When a free-standing 2D crystal of Bi3SbTe6 in No. 6 (number of layers: 1) is calculated with revPBE+D3, the valence band maximum below the vacuum level is 4.94 eV.
We ran PBEsol on the (110) surface plane of gallium antimonide (8.6-Å-thick slab) and found that its valence band maximum below the vacuum level is 4.53 eV. In the lab, it shows an ionisation energy of 4.76 eV (single crystal, (110) face, photoelectric threshold).